According to PBEsol, orthorhombic MnFe2Co4Ni5 (space group Pmmm) (uniaxial [001] strain of +1.2%) has a cell parameter a of 3.480 Å, a cell parameter along the b axis of 3.482 Å, a length of lattice vector c of 10.50 Å, a mass per unit volume of 9.084 g/cm³, an avg. NN distance r_NN of 2.458 Å and a minimum distance from Fe to its nearest neighbors of 2.452 Å. When KNbO3 (Pm-3m) is measured, a = 4.02 Å (perovskite, cubic perovskite cell) and the density is 4.634 g/cm³ (cubic perovskite, calculated from crystal structure). According to PBEsol, cubic KNbO3 (space group Pm-3m) has a cell parameter a of 3.986 Å, a mass per unit volume of 4.719 g/cm³, an avg. NN distance r_NN of 2.158 Å, a minimum distance from K to its nearest neighbors of 2.819 Å and a maximum distance from K to its first-shell neighbors of 2.819 Å.